Calculations on nitrogen replacing oxygen complexed with an indium vacancy in indium gallium zinc oxide (InGaZnO4) (space group P2/m) (Ga and Zn ordered in rows, charge +4, C1 symmetry, atom: the defect's N, with 3 O as neighbours) with r²SCAN (remark: the structure may be metastable in r2SCAN) yield a highest single-atom vibrational wavenumber with all other atoms frozen of 1277 cm⁻¹, a middle principal Einstein frequency of the atom with the rest of the lattice held fixed of 1058 cm⁻¹ and an Einstein wavenumber along the softest principal axis (all other atoms fixed) of 683 cm⁻¹.
Calculations on [Ce(C2O4)(H2O)6]^+ + C2O4^2- = [Ce(C2O4)2(H2O)4]^- + 2 H2O (aqueous) (ligand, in any protonation state: oxalate) with r2SCAN-D4/SMD//B3LYP-D4 with no outer waters (remark: the same calculation in ωB97M-V/SMD missed its lab check; the method's mean absolute error on like measurements is 8.8 log units; Ce's f orbital was held fixed, which can move it by several kJ/mol) yield a log₁₀ K_bind (25 °C) of 10.8.
With harmonic transition-state theory on rev-vdW-DF2, we obtain for TiCl3* dissociation into TiCl2* and Cl* on Si-terminated C54 TiSi2(111) with 13.2 Si adatoms per nm² (simulation cell of 1.36 nm² in the surface plane) (remark: this method missed its lab check on clean surfaces' barriers; the surface itself rearranges; an adsorbed state may be short-lived; the search may have missed a lower arrangement of the layer) a common logarithm of the rate constant of the back reaction in s⁻¹ per site, at 300 °C and unit coverages of 5.0.
With r2SCAN on r2SCAN+rVV10 geometries, we obtain for a surface O atom (bonded to Si, and to W of the adsorbate; 0.4 Å below the adsorbate-free surface's top heavy atom; one of 2 alike) beside the adsorbed product of the step O-H* + O-WF5* → (O)2WF4* + HF (earlier: WF6 binds at O-H and loses F as HF) on OH-terminated amorphous SiO2 (4.1 OH nm⁻²) (surface coverage 0.69 nm⁻²) (remark: one small patch, and a learned potential made the glass; the surface is metastable, as it has a lower form; the product may have lower forms) a Bader atomic charge q(O) in the electronic ground state of -1.28 e and a Bader charge of O with the core hole (hole charge included) of -0.78 e.
With rev-vdW-DF2//r2SCAN+rVV10, we obtain for the reaction HBr(g) → HBr(surface, split or whole) on initially clean Ge(100)-p(2×2) with buckled dimers after adsorption of 1.6 HBr molecules per nm² (lateral cell area of 1.28 nm²) (remark: r2SCAN+rVV10 missed its lab check on metals) a coverage-averaged reaction energy, 0 → this coverage of -1.77 eV and a mean ΔE_rxn from 0.8 nm⁻² up to this coverage of -1.77 eV.
With r2SCAN on r2SCAN+rVV10 geometries, we obtain for a C atom (in C6H10; bonded to 3 H and C; one of 2 alike) of reacted 3-hexyne (inserted into a surface Si-N bond) on amorphous Si3N4 with 4.3 NH2 and 4.3 NH per nm² (coverage 0.86 per nm²) (remark: one small patch, and a learned potential made the glass; the surface is metastable, as it has a lower form; other products may be lower) a Bader atomic charge q(C) in the electronic ground state of -0.02 e, a Bader charge of C with the core hole (hole charge included) of -1.09 e, an adsorbate Bader electron gain in the core-hole state (overstates charge transfer) of 0.15 and a range of initial-state C 1s core-level shifts among like atoms (max − min) of 0.23 eV.
Calculations on the reaction MoOCl4* + Si* → MoOCl3* + SiCl* on Si-terminated hexagonal MoSi2(10-11) with rev-vdW-DF2 (remark: this method missed its lab check) yield an activation energy E_a (reference: reactants adsorbed separately) of 0.71 eV.
With RPBE//rev-vdW-DF2, we obtain for the reaction CHCHCCHCH* → CHCHCCH* + CH* on Mo(110) (remark: not checked against measurements) a ΔE_rxn (species adsorbed separately) of -0.72 eV.
With r2SCAN-D4/SMD//B3LYP-D4 with no outer waters, we obtain for the aqueous conversion of [Sb(OH)(H2O)4]²⁺ (distorted square pyramidal, singlet) to [Sb(OH)(H2O)3]²⁺ (seesaw, singlet) (any H2O consumed or released counted as liquid water) (remark: not checked against measurements) a change in standard Gibbs free energy at 25 °C of 10.4 kJ/mol.
Calculations on trimethylgallium adsorbed on a full inhibitor layer of (dimethylamino)trimethylsilane (bound by SiMe3(NMe2) + H* → SiC3H9* + C2H7N; 2.7 per nm²) on amorphous Al2O3 surface with an OH density of 7.2 nm⁻² (1.11 nm² slab cell, gas phase at 10 Pa) with transition-state theory on rev-vdW-DF2//r2SCAN+rVV10 (remark: not checked against measurements; one patch of a glass that a learned potential made; the slab has a lower form; with estimated vibrations) yield a log10(equilibrium coverage) of the molecularly adsorbed species at 250 °C, as a fraction of sites and with reactions neglected of -7.6.
Calculations on the gas-phase dissociative ionization e⁻ + SiH(OMe)2 → SiH(OMe) + OCH3⁺ (rearranged) + 2 e⁻ with B2GP-PLYP-D3(BJ)//ωB97X-D3(BJ) (remark: not checked against measurements) yield a thermodynamic energy threshold E_thr at 0 K of 10.56 eV.
Calculations on N on O's site with added H (charge +4; spin moment 2 μB; 2.6 Å into the amorphous InGaZnO4 from the interface; nearest its centre are O at 1.5 Å, H at 1.6 Å and N at 1.6 Å) in a stack of a-SiO2 on a-InGaZnO4 (model 2) with PBEsol on HSE06 geometries (remark: atoms' shifts narrowly missed their lab check; one small model of the interface; includes a wider rearrangement of the stack) yield an initial-state In 3d binding energy shift due to the defect, for a single atom 3.7 Å from the defect centre of 1.30 eV, an initial-state O 1s binding energy shift due to the defect, for a single atom 3.9 Å from the defect centre of 1.34 eV, an initial-state O 1s binding energy shift due to the defect, for a single atom 4.1 Å from the defect centre of 0.55 eV, an initial-state O 1s binding energy shift due to the defect, for a single atom 4.2 Å from the defect centre of 1.20 eV and an initial-state O 1s binding energy shift due to the defect, for a single atom 4.4 Å from the defect centre of 0.53 eV.
With RPBE//rev-vdW-DF2, we obtain for SiI3N(C(CH3)(NCH(CH3)2))(CH(CH3)2)* → iPr-amd* + SiI3* on the Si-terminated CoSi2(111) surface (iPr-amd: N,N'-diisopropylacetamidinate) (remark: a lower, chelated state may have been missed; the reactant is unbound in this method, so this means little) an E_a from the adsorbed reactant of 2.01 eV.
With r²SCAN, we obtain for an In atom (bonded to 6 O at 2.00 to 2.40 Å) in amorphous indium gallium oxide with an atomic In:Ga ratio of 1:1 (quenched sample no. 4, free of defects) (remark: such values missed their lab check, which had only other elements; a learned potential made the glass) a quadrupole coupling constant C_Q of ¹¹⁵In of -382 MHz and a η (EFG) of 0.40.
Calculations on an In atom (neighbours O at 2.03, 2.09, 2.10, 2.15 and 2.24 Å; nearest metal In at 3.21 Å; 5.12 Å from the defect) at an O vacancy (charge +1; the missing O was bonded to 4 In; nearest metals In at 2.0 Å, In at 2.3 Å, In at 2.6 Å, In at 3.4 Å and In at 3.9 Å) in amorphous In-Ga oxide (In:Ga = 3:1) with HSE06 on r2SCAN geometries (remark: a learned potential made the glass; it may ionize in a larger cell; this form is never the stable one in HSE06) yield a s-orbital spin population in the atom's PAW sphere of 0.004 electrons, a p-orbital spin population in the atom's PAW sphere of 0.002 electrons and a l = 2 spin population in the atom's PAW augmentation sphere of 0.001 electrons.
With r²SCAN, we obtain for the (010) 180° domain wall in orthorhombic Pca21 Hf0.5Zr0.5O2 (with the tetragonal pattern reversed and the polar layers in register, which is locally Pbca, cations ordered in planes that alternate along a) (remark: not checked against measurements) a domain wall energy of -19.1 mJ/m², an E_m of the whole wall for one step, with O retained in its cation tetrahedron of 527.8 mJ/m² and a polarization jump across the domain wall, O kept within its cation tetrahedron of 103.9 μC/cm².
With ωB97M-V/SMD//B3LYP-D4, we obtain for Si–O scission (cluster: Si(CH3)3-OSiH3, model for: low-k OSG, etchant: aq. H2F3⁻) (1 M etchant, +3 explicit H2O, direct reaction, no adduct formed) (remark: this method missed its lab check) a relative electronic energy of the pre-reactive complex (separated reactants set to zero) of -28.6 kJ/mol, an electronic energy of the transition state relative to the separated reactants (Si-F forms, Si-O breaks and 2 H transfers) of 21.6 kJ/mol and an electronic energy of the product complex relative to the isolated reactants of -39.2 kJ/mol.
With rev-vdW-DF2//r2SCAN+rVV10, we obtain for H2O adsorbed on a full inhibitor layer of butanethiol (bound by BuSH + OH* → C4H9S* + H2O; 5.6 per nm²) on Cu2O(100) with 5.6 bridging OH/nm² (model of native copper oxide) (lateral cell area: 1.43 nm²) (remark: r2SCAN+rVV10 missed its lab check on layers' densities and losses) an adsorption energy of the intact molecule, negative when bound of -0.12 eV.
Calculations on an extra Ni atom in amorphous SiO2 (charge +2, Fermi level at mid-gap, mean over cells' lowest sites) with r²SCAN (remark: not checked against measurements; a learned potential made the glass) yield a solution energy referenced to bulk Ni of 4.13 eV and an E_sol (ref. free Ni atom) of -0.46 eV.
Calculations on the gas-phase reaction GaCl3(OH2) → GaCl3 + H2O with ωB97M-V//PBE0-D3(BJ) (remark: this method missed its lab check) yield an enthalpy of bond dissociation at 298 K of 79.0 kJ/mol, a ΔG_r at 298 K and 1 bar of 42 kJ/mol, a ΔG_r at 500 K and 1 bar of 16 kJ/mol and a ΔG_r at 700 K and 1 bar of -8 kJ/mol.
With DD-PBE0, we obtain for one added water molecule (whole or as two hydroxyls) in amorphous In-Zn oxide (In:Zn = 2:1) (at a site beside a void where it rests at charge 0 as two hydroxyls, with O bonded to Zn at 1.94 Å, In at 2.18 Å, Zn at 2.23 Å, and O bonded to Zn at 2.20 Å, In at 2.20 Å, In at 2.21 Å, Fermi level at the conduction band minimum, against water vapour) (remark: a learned potential made the glass; not checked against measurements, and a related check on crystals missed; without dispersion; one site in one model) an E_f (q = 0) of -0.50 eV.
Calculations on the Fe + Os system (two neutral atoms in free space) (pair energy minus the sum of the isolated-atom energies, lowest state found) with scalar-relativistic r2SCAN (remark: not checked against measurements) yield a V(r = 0.3 Å) of 10788.9 eV, a V(r = 0.35 Å) of 7139.8 eV, a V(r = 0.4 Å) of 4824.6 eV, a V(r = 0.45 Å) of 3365.0 eV, a V(r = 0.5 Å) of 2413.3 eV and a V(r = 0.6 Å) of 1299.9 eV.
With transition-state theory on rev-vdW-DF2//r2SCAN+rVV10, we obtain for the reaction C4H10N* + H2O → BuNH2 + OH* at a full inhibitor layer of butylamine (bound by BuNH2 → C4H10N* + ½ H2; 6.1 per nm²) on clean Cu(111) surface (1.48 nm² slab cell, gas phase at 10 Pa) (remark: r2SCAN+rVV10 missed its lab check on layers' densities and losses; an unconfirmed saddle; with estimated vibrations) a log10 of the reverse rate constant in s⁻¹ at 250 °C of 9.3 and a log10 of the reactive sticking coefficient at 250 °C of -6.3.
Calculations on Sr-doped polar orthorhombic ZrO2 (Pca2₁) with Sr on 3.12% of cation sites and charge-compensating vacancies on 1.56% of O sites ((001)-oriented film at -2% epitaxial strain, biaxial, one Zr31SrO63 special quasirandom structure, uniform switching through the t-phase) with HSE06 on r2SCAN+rVV10 geometries (remark: not checked against measurements) yield a ferroelectric switching barrier of 36.0 meV per formula unit.